First-principles data

- MnZn (Pm-3m), (110) surface, 6.2 Å film: DFT-LDA density of states within about 0.2 eV of the Fermi level 0.899 states/eV per atom, spin polarisation near the Fermi level -52.63 %, largest spin moment on one atom 3.680 μB
- Fe2CoPt (Immm), (010) surface, 4.3 Å film: DFT (PBE) density of states within about 0.2 eV of the Fermi level 1.023 states/eV per atom, spin polarisation near the Fermi level -63.11 %, largest spin moment on one atom 2.991 μB
- bcc Tl (111) surface, 12.6 Å film: DFT (PBEsol) (remark: doubtful) density of states within about 0.2 eV of the Fermi level 0.495 states/eV per atom
- Rh (Fm-3m), (311) surface, 12.5 Å film: DFT (PBE) density of states within about 0.2 eV of the Fermi level 1.520 states/eV per atom
- ZrTiCu2 (110) surface (P4/mmm), 8.9 Å film: DFT (PBE) density of states within about 0.2 eV of the Fermi level 1.171 states/eV per atom, spin polarisation near the Fermi level 3.85 %, largest spin moment on one atom 0.245 μB
- HfZr2N3 (P-3m1), (10-10) surface, 11.2 Å film: vdW-DF2 density of states within about 0.2 eV of the Fermi level 0.392 states/eV per atom
- Hf3CN2 (P-3m1): DFT-LDA density of states within about 0.2 eV of the Fermi level 0.264 states/eV per atom
- NiSbS (P213), (001) surface, 8.9 Å film: DFT (PBE) density of states within about 0.2 eV of the Fermi level 0.474 states/eV per atom
- TiSnS4 (Cm), sheet, 1 layer: DFT-LDA density of states within about 0.2 eV of the Fermi level 0.164 states/eV per atom
- RuIr (P-6m2): DFT (PBEsol) density of states within about 0.2 eV of the Fermi level 0.866 states/eV per atom, mean Fermi velocity 5.603 10⁵ m/s
- TiRuO4 (100) surface (Cmmm), 6.4 Å film: DFT (PBEsol) density of states within about 0.2 eV of the Fermi level 0.687 states/eV per atom
- InGaAlBSb4 (Cm): DFT-LDA density of states within about 0.2 eV of the Fermi level 0.089 states/eV per atom
- Si2CGe (Pmn21): DFT (PBEsol) density of states within about 0.2 eV of the Fermi level 0.173 states/eV per atom
- HfMoCN (11-20) surface (P3m1), 8.9 Å film: DFT-LDA density of states within about 0.2 eV of the Fermi level 0.590 states/eV per atom
- TiSnAs2Te2 (100) surface (Imm2), 7.3 Å film: DFT (PBE) density of states within about 0.2 eV of the Fermi level 0.365 states/eV per atom
- Ta2NbP3 (10-10) surface (P-62m), 14.8 Å film: DFT (PBEsol) density of states within about 0.2 eV of the Fermi level 0.371 states/eV per atom
- HfTaSi (Ima2), (010) surface, 6.3 Å film: DFT (PBEsol) density of states within about 0.2 eV of the Fermi level 1.011 states/eV per atom
- Ta3GeSi5 (001) surface (C2), 19.8 Å film: WC density of states within about 0.2 eV of the Fermi level 0.536 states/eV per atom
- HfTaC2 (110) surface (P4/mmm), 9.0 Å film: DFT-LDA density of states within about 0.2 eV of the Fermi level 0.222 states/eV per atom
- Cd5S3Se2 (R-3m): DFT (PBE) (remark: doubtful) density of states within about 0.2 eV of the Fermi level 0.105 states/eV per atom
- CuMgS2 (100) surface (C2/m), 10.0 Å film: RPBE density of states within about 0.2 eV of the Fermi level 0.483 states/eV per atom
- beta-MgPd3 (111) surface (Pm-3m), 9.0 Å film: DFT (PBE) density of states within about 0.2 eV of the Fermi level 0.919 states/eV per atom
- AuBiTe4 (100) surface (P2/m), 11.7 Å film: DFT (PBE) density of states within about 0.2 eV of the Fermi level 0.477 states/eV per atom
- VNbO4 (100) surface (Imm2), 8.0 Å film: DFT (PBEsol) (remark: doubtful) density of states within about 0.2 eV of the Fermi level 0.254 states/eV per atom, spin polarisation near the Fermi level 99.77 %
- Ru: DFT (PBEsol) density of states within about 0.2 eV of the Fermi level 0.828 states/eV per atom
- AcH2 (Fm-3m), (111) surface, 16.9 Å film: DFT (PBEsol) density of states within about 0.2 eV of the Fermi level 0.257 states/eV per atom
- TiTa3C3 (11-20) surface (R3m), 7.7 Å film: DFT (PBE) density of states within about 0.2 eV of the Fermi level 0.579 states/eV per atom
- HfTiSi4 (F222): DFT (PBE) density of states within about 0.2 eV of the Fermi level 0.338 states/eV per atom
- EuGe2-type CaSi2 (11-20) surface (P-3m1), 9.7 Å film: DFT (PBE) density of states within about 0.2 eV of the Fermi level 0.257 states/eV per atom
- ZrB2, (11-20) surface slab, about 9 Å thick: DFT-LDA density of states within about 0.2 eV of the Fermi level 0.448 states/eV per atom
- MnP-type NiSi (001) surface, 13.8 Å film: DFT-LDA density of states within about 0.2 eV of the Fermi level 0.402 states/eV per atom
- epsilon-AuSn2 (100) surface, 7.1 Å film: DFT-LDA density of states within about 0.2 eV of the Fermi level 0.460 states/eV per atom